DFT results

Task: estimate the PBEsol result for Sr2H2ClBr (space group P4mm).
Answer: lowest optical-branch frequency at the BZ center (negative for an imaginary mode) 90.71 cm-1

Q: What does r²SCAN give for Ga₄In₃Sb₇ (space group R3m)?
A: The volume per atom is 32 A^3/atom.

Task: estimate the PET-MAD-S 1.6 (machine-learned potential) result for SrAgBi (space group P6₃/mmc) (under +3.38% shear between [11-20] and [0001]).
Answer: total energy per atom referenced to zero strain 2.323 meV/atom and stress in shear 0.719 GPa

Q: What does HSE06@PBE give for HfSn₃O₈ (space group I-42m) (at p = 5 GPa)?
A: The calculated lowest direct bandgap is 3.841 eV.

Task: estimate the PBEsol result for W₃GeSi₅ (space group Fmm2) (+4.5% isotropic strain within the (001) plane) (remark: doubtful: the average over energy may be far from the value at the Fermi level itself, and can even change the other way).
Answer: DOS near EF (about ±0.2 eV) 0.109 states/eV per atom

Task: estimate the HSE06 result for LiAuCl₂ (space group P4/mmm).
Answer: calculated lowest direct bandgap 1.986 eV

Q: What does PET-MAD-S 1.6+D3(BJ) (machine-learned potential) give for ordered Cd₀.₈Hg₀.₂S (space group Imm2) (+3% isotropic strain within the (001) plane)?
A: The lowest optical-branch frequency at the BZ center (negative for an imaginary mode) is 27.95 cm-1.

Q: What does PBEsol give for Cs₂NiO₂ (space group I4/mmm)?
A: The calculated bandgap is 1.0 eV.